First-principles data

When Si(110):H with one H on every top-layer Si atom, plus 6.4 adsorbed H per nm² (periodic surface cell, 1.25 nm² in area) is calculated with rev-vdW-DF2//r²SCAN+rVV10 (remark: a rebuilt layer, which a real surface needn't reach; r2SCAN+rVV10 missed its lab check on level shifts), the vacuum-level shift ΔE_vac from the unmodified surface, with the slab-interior potential as reference is 0.03 eV.
When substitutional vanadium on the Zn site in B4 ZnO (q = +3) is calculated with PBEsol, the d_NN(V–O) is 1.74 Å, the k_stretch(V–O) for the nearest O is 22.5 eV/Å², the V–O distance (2nd to 4th nearest O atoms) is 1.75 Å and the V–O stretching force constant for the 2nd to 4th nearest O atoms is 21.2 eV/Å².
When the reaction HF(g) → HF(surface, split or whole) on HF-covered AlN(10-10) (3.2 HF/nm², initially bare) (periodic surface cell, 0.93 nm² in area) is calculated with rev-vdW-DF2//r²SCAN+rVV10 (remark: not checked against measurements), the cumulative average reaction energy up to this coverage, starting from zero is -3.50 eV and the average reaction energy from 2.2 per nm² to this coverage is -3.20 eV.
We ran HSE06 ΔSCF on r²SCAN+rVV10 geometries on an O atom (in a molecule with no bond to the surface; bonded to C; accepting 2 H bonds from O) of intact adsorbed acetic acid on α-cristobalite SiO2 (101) with silanol number α_OH = 4.9 nm⁻² (single silanols) (adsorbed at a surface density of 0.61 × 10¹⁴ per cm²) (remark: not checked against measurements) and found that its O 1s core-level shift (CLS) from the line of O bound to C in gas-phase AcOH is 0.09 eV.
We ran HSE06 on F occupying the oxygen site in a-InGaZnO4 cooled from the melt at 270 K/ps (at the oxygen position bound to zinc at 1.89, 1.95 and 2.10 Å and to indium at 2.17 Å before defect formation) (remark: a learned potential made the glass; not checked against measurements; one site in one model) and found that its energy change on filling the oxygen vacancy from ½F2 (charge 0 before and +1 after, Fermi level at the conduction band edge, negative if favourable) is -3.79 eV and its energy change on filling the oxygen vacancy from ½F2 (charge +2 before and +1 after, Fermi level at the conduction band edge, negative if favourable) is -4.41 eV.
When one Cu adatom on the Ru(0001) surface biaxially compressed by 1.5% is calculated with r²SCAN+rVV10 (remark: the program warned about an electronic state), the adatom–Ru bond length (shortest) at the lowest-barrier diffusion transition state is 2.43 Å, the vertical distance above the clean surface's outermost atom at the saddle of the minimum-barrier hop is 1.99 Å, the Bader charge at the saddle point of the lowest-barrier hop is 0.09 e and the magnitude of the Hirshfeld atomic spin population N↑ − N↓ of the adatom at the easiest hop's saddle point is 0.00 μB.
We ran ωB97M-V//r²SCAN+rVV10 on the reaction C6H15OSi* + H* → C6H16OSi at a full inhibitor layer of butyl(dimethylamino)dimethylsilane (bound by SiMe2(nBu)(NMe2) + H* → SiC6H15* + C2H7N; 2.5 per nm²) on a-HfO2 with a surface OH coverage of 6.7 per nm² (1.19 nm² of surface per supercell) (remark: r2SCAN+rVV10 missed its lab check on layers' densities and losses; one patch of a glass that a learned potential made) and found that its ΔE_rxn to the adsorbed products is 0.25 eV.
When an O vacancy holding two H in amorphous Ga2O3 (mean over sites, Fermi level at the conduction band minimum, against ½O2 and ½H2) is calculated with r2SCAN (remark: a learned potential made the glass; not checked against measurements), the ΔE_f (charge +2) is 4.49 eV and the ΔE_f (charge 0) is 4.54 eV.
We ran RPBE//rev-vdW-DF2 on CHCHCHCH(CH)O adsorbed on Mo(111) (remark: the same calculation in rev-vdW-DF2 missed its lab check) and found that its reaction energy to form it from the gases CH4, H2O and H2 is 5.93 eV.
When the gas-phase reaction GeCl3(SH) → GeCl3 + SH is calculated with CCSD(T)//PBE0-D3(BJ) (remark: not checked against measurements), the bond dissociation enthalpy, ΔH_298 is 309.1 kJ mol⁻¹.
When an O atom (bonded to 2 Ga and 1 Zn at 1.82 to 1.99 Å) in amorphous In-Ga-Zn oxide (In:Ga:Zn = 2:1:2) (defect-free, quenched sample 1) is calculated with LAK on r²SCAN geometries (remark: such values missed their lab check; a learned potential made the glass), the electric quadrupole coupling constant C_Q of the O-17 nucleus is 3.95 MHz.
When a Zn atom (neighbours O at 1.91, 1.92, 1.96 and 2.02 Å; nearest metal In at 3.08 Å) in amorphous In-Ga-Zn oxide (In:Ga:Zn = 3:1:2) (defect-free, quenched sample 5) is calculated with r²SCAN ΔSCF (remark: not checked against measurements; a learned potential made the glass), the ΔBE(Zn 2p) relative to the Zn mean in the defect-free film is -0.27 eV.